Simulation summary

Crystal & System & Functional & Remark & Result \\
\hline
amorphous In-Zn oxide (In:Zn = 1:1) & In atom (with a share of the trapped electrons; neighbours O at 2.13, 2.16 and 2.22 Å; nearest metal In at 3.09 Å; 1.66 Å from the defect) at an O vacancy (charge 0; the missing O was bonded to 2 In and 2 Zn; nearest metals In at 1.7 Å, In at 2.0 Å, Zn at 2.1 Å, Zn at 2.5 Å and In at 3.6 Å) & r²SCAN & such values missed their lab check, which had only other elements; a learned potential made the glass; the sign means little, as η is near 1 & ¹¹⁵In C_Q -194 MHz; electric field gradient asymmetry parameter 0.89 \\
non-crystalline In–Ga–Zn oxide with [In]:[Ga]:[Zn] = 2:1:3 & In atom (bonded to 5 O; 3.55 Å from the defect) at an O vacancy holding one H (charge -1; as H on metal; the missing O was bonded to 1 In and 3 Zn; nearest metals Zn at 2.0 Å, Zn at 2.2 Å, In at 2.2 Å, Zn at 2.4 Å and Zn at 3.2 Å) & LAK on r2SCAN geometries & such values missed their lab check, which had only other elements; a learned potential made the glass; it may ionize in a larger cell; metals trap two of the electrons, and in HSE06 such forms are almost never as stable as charge +1 & ¹¹⁵In C_Q 139 MHz \\
non-crystalline In–Ga–Zn oxide with [In]:[Ga]:[Zn] = 2:1:2 & In atom (bonded to 5 O; 2.76 Å from the defect) at interstitial H (charge +1; as a hydroxyl; nearest metals Zn at 2.5 Å, In at 2.7 Å, Zn at 2.7 Å, In at 2.8 Å and In at 3.5 Å) & HSE06 on r2SCAN geometries & such values missed their lab check, which had only other elements; a learned potential made the glass; includes a lasting rearrangement of the glass & ¹¹⁵In C_Q -76 MHz \\
amorphous In-Ga oxide (In:Ga = 3:1) & In atom (bonded to 5 O and 1 H; to 6 O without the defect; 2.06 Å from the defect) at interstitial H (charge -1; as H on metal; nearest metals In at 1.8 Å, In at 2.1 Å, In at 2.8 Å, In at 2.9 Å and In at 3.5 Å) & LAK on r2SCAN geometries & such values missed their lab check, which had only other elements; a learned potential made the glass; usually not the lowest form at this charge & ¹¹⁵In C_Q 157 MHz \\
non-crystalline In–Ga–Zn oxide with [In]:[Ga]:[Zn] = 4:1:1 & In atom (bonded to 6 O; 3.49 Å from the defect) at interstitial H (charge -1; as H on metal; nearest metals In at 1.8 Å, In at 3.1 Å, In at 3.4 Å, In at 3.5 Å and In at 3.5 Å) & LAK on r2SCAN geometries & such values missed their lab check, which had only other elements; a learned potential made the glass; usually not the lowest form at this charge & ¹¹⁵In C_Q -197 MHz \\
a-In$_2$O$_3$ & In atom (bonded to 5 O; 2.73 Å from the defect) at interstitial H (charge -1; as a hydroxyl; nearest metals In at 2.5 Å, In at 2.6 Å, In at 2.6 Å, In at 2.7 Å and In at 3.0 Å) & r²SCAN & such values missed their lab check, which had only other elements; a learned potential made the glass; it may ionize in a larger cell; metals trap two of the electrons, and in HSE06 such forms are almost never as stable as charge +1; includes a lasting rearrangement of the glass & ¹¹⁵In C_Q -208 MHz; electric field gradient asymmetry parameter 0.77 \\
amorphous indium-gallium oxide (1:2 In:Ga) & In atom (with a share of the trapped electrons; neighbours O at 2.09, 2.15, 2.16 and 2.45 Å; nearest metal Ga at 2.54 Å; 2.69 Å from the defect) at an O vacancy holding one H (charge -1; as H on metal; the missing O was bonded to 3 In and 1 Ga; nearest metals Ga at 1.8 Å, In at 2.2 Å, In at 2.4 Å, In at 2.7 Å and Ga at 2.8 Å) & r²SCAN & such values missed their lab check, which had only other elements; a learned potential made the glass; metals trap two of the electrons, and in HSE06 such forms are almost never as stable as charge +1; includes a lasting rearrangement of the glass & ¹¹⁵In C_Q -486 MHz; electric field gradient asymmetry parameter 0.24 \\
amorphous In-Ga-Zn oxide (In:Ga:Zn = 2:1:1) & In atom (bonded to 6 O; 3.99 Å from the defect) at an O vacancy holding one H (charge -1; as H on metal; the missing O was bonded to 2 In and 1 Ga; nearest metals In at 2.0 Å, In at 2.1 Å, Ga at 2.1 Å, Zn at 2.7 Å and Zn at 3.2 Å) & LAK on r2SCAN geometries & such values missed their lab check, which had only other elements; a learned potential made the glass; it may ionize in a larger cell; metals trap two of the electrons, and in HSE06 such forms are almost never as stable as charge +1 & ¹¹⁵In C_Q -150 MHz \\
amorphous indium-gallium oxide (1:5 In:Ga) & In atom (bonded to 5 O; 3.10 Å from the defect) at interstitial H (charge -1; as H on metal; nearest metals Ga at 1.6 Å, In at 2.3 Å, Ga at 3.0 Å, In at 3.1 Å and Ga at 3.2 Å) & r²SCAN & such values missed their lab check, which had only other elements; a learned potential made the glass; usually not the lowest form at this charge & ¹¹⁵In C_Q -170 MHz; electric field gradient asymmetry parameter 0.60 \\
amorphous In-Ga-Zn oxide (In:Ga:Zn = 2:3:1) & In atom (bonded to 6 O; 3.41 Å from the defect) at interstitial H (charge +1; as a hydroxyl; nearest metals Ga at 2.4 Å, Ga at 2.5 Å, Ga at 2.9 Å, Ga at 2.9 Å and In at 3.4 Å) & HSE06 on r2SCAN geometries & such values missed their lab check, which had only other elements; a learned potential made the glass & ¹¹⁵In C_Q 158 MHz \\
amorphous indium-zinc oxide (1:2 In:Zn) & In atom (bonded to 5 O; 3.53 Å from the defect) at an O vacancy (charge 0; the missing O was bonded to 2 In and 2 Zn; nearest metals In at 1.5 Å, Zn at 1.9 Å, Zn at 2.4 Å, In at 2.5 Å and Zn at 2.9 Å) & LAK on r2SCAN geometries & such values missed their lab check, which had only other elements; a learned potential made the glass; includes a lasting rearrangement of the glass & ¹¹⁵In C_Q 137 MHz \\
amorphous indium-zinc oxide (2:1 In:Zn) & In atom (bonded to 6 O at 2.14 to 2.40 Å), defect-free quenched configuration #7 & LAK on r2SCAN geometries & such values missed their lab check, which had only other elements; a learned potential made the glass & ¹¹⁵In C_Q 168 MHz \\
non-crystalline In–Ga–Zn oxide with [In]:[Ga]:[Zn] = 10:1:1 & In atom (bonded to 5 O; 3.86 Å from the defect) at an O vacancy holding two H (charge 0; as two H on metals; the missing O was bonded to 2 Ga and 1 Zn; nearest metals Ga at 1.6 Å, Ga at 2.1 Å, Zn at 2.1 Å, Ga at 3.2 Å and In at 3.5 Å) & r²SCAN & such values missed their lab check, which had only other elements; a learned potential made the glass; includes a lasting rearrangement of the glass & ¹¹⁵In C_Q -233 MHz; electric field gradient asymmetry parameter 0.46 \\
amorphous In-Ga oxide (In:Ga = 2:1) & In atom (bonded to 6 O; 3.98 Å from the defect) at an O vacancy (charge +2; the missing O was bonded to 3 In and 1 Ga; nearest metals Ga at 1.8 Å, In at 2.1 Å, In at 2.1 Å, In at 2.6 Å and Ga at 3.8 Å) & HSE06 on r2SCAN geometries & such values missed their lab check, which had only other elements; a learned potential made the glass; includes a lasting rearrangement of the glass; the sign means little, as η is near 1 & ¹¹⁵In C_Q -287 MHz \\
non-crystalline In–Ga–Zn oxide with [In]:[Ga]:[Zn] = 3:2:1 & In atom (with a share of the trapped electrons; neighbours O at 2.13, 2.19, 2.21, 2.28 and 2.41 Å; nearest metal Ga at 2.63 Å; 1.92 Å from the defect) at an O vacancy (charge 0; the missing O was bonded to 1 In and 2 Ga; nearest metals Ga at 1.5 Å, In at 1.9 Å, Ga at 2.2 Å, Ga at 3.4 Å and Ga at 3.5 Å) & r²SCAN & such values missed their lab check, which had only other elements; a learned potential made the glass & ¹¹⁵In C_Q -224 MHz; electric field gradient asymmetry parameter 0.62 \\
amorphous In-Zn oxide (In:Zn = 5:1) & In atom (bonded to 6 O at 2.05 to 2.33 Å), defect-free, quenched sample 7 & LAK on r2SCAN geometries & such values missed their lab check, which had only other elements; a learned potential made the glass; the sign means little, as η is near 1 & ¹¹⁵In C_Q 163 MHz \\